First-principles data

Calculations on the 12 O atoms (those within 4 Å of the defect) at an O vacancy holding one H (charge +1; as H on metal; the missing O was bonded to 4 In; nearest metals In at 2.1 Å, In at 2.2 Å, In at 2.3 Å, Ga at 3.3 Å and In at 3.6 Å) in amorphous In-Ga oxide (In:Ga = 1:2) with r2SCAN (remark: not checked against measurements; a learned potential made the glass; without the cell's charged background, about 0.2 eV higher per unit of positive charge) yield a mean initial-state O 1s binding-energy shift (relative to the same atoms without the defect) of 0.06 eV.

With PBE0-D3(BJ)//ωB97X-D3(BJ), we obtain for F-atom loss on electron ionization of gaseous RuFCl3 (products: RuCl3⁺ + F + 2 e⁻) (remark: not checked against measurements; a ground state's spin is unsure) a thermochemical threshold energy at 0 K of 12.61 eV.